Computed values

a-InGaZnO₄ (low density, 4.75 g/cc), O atom (bonded to 2 In and 1 Ga; 3.88 Å from the defect) at an O vacancy holding one H (charge +1; as H on metal; the missing O was bonded to 2 In and 1 Ga; nearest metals Ga at 1.9 Å, In at 2.4 Å, In at 2.9 Å, Zn at 3.3 Å and Zn at 4.0 Å) / HSE06 on r2SCAN geometries (remark: such values missed their lab check; a learned potential made the glass) / ¹⁷O QCC (C_Q) 3.28 MHz
amorphous In2O3, O atom (bonded to 4 In; 3.18 Å from the defect) at an O vacancy holding two H (charge 0; as two H on metals; the missing O was bonded to 4 In; nearest metals In at 2.1 Å, In at 2.4 Å, In at 2.7 Å, In at 2.8 Å and In at 3.5 Å) / LAK on r2SCAN geometries (remark: such values missed their lab check; a learned potential made the glass; includes a lasting rearrangement of the glass) / ¹⁷O QCC (C_Q) -3.06 MHz
amorphous multicomponent oxide with In, Ga and Zn cations in a mole ratio of 2:1:1, O atom (bonded to 1 In and 2 Ga; 2.73 Å from the defect) at interstitial H (charge +1; as a hydroxyl; nearest metals In at 2.6 Å, Ga at 2.6 Å, In at 2.6 Å, Ga at 2.6 Å and In at 2.9 Å) / LAK on r2SCAN geometries (remark: such values missed their lab check; a learned potential made the glass; includes a lasting rearrangement of the glass) / ¹⁷O QCC (C_Q) 4.85 MHz
amorphous multicomponent oxide with In, Ga and Zn cations in a mole ratio of 5:1:6, O atom (bonded to 4 In; 2.90 Å from the defect) at interstitial H (charge -1; as H on metal; nearest metals In at 1.9 Å, In at 1.9 Å, In at 2.8 Å, Zn at 3.0 Å and Zn at 3.2 Å) / DFT-r2SCAN (remark: such values missed their lab check; a learned potential made the glass; usually not the lowest form at this charge) / ¹⁷O QCC (C_Q) 2.46 MHz / ηQ 0.78